Q: What does r2SCAN+U shifted to the HSE06 gap give for Li5Ni3Mn2O10 (P-1)?
A: The direct-transition absorption coefficient α(589 nm) is 29 per μm.

Task: estimate the r2SCAN with HSE06 band edges result for interstitial N in Mg2InPN4 (Pmn21) (in equilibrium with the phases into which the crystal would decompose).
Answer: charge-state +3 formation energy (EF at the VB maximum) 1.78 eV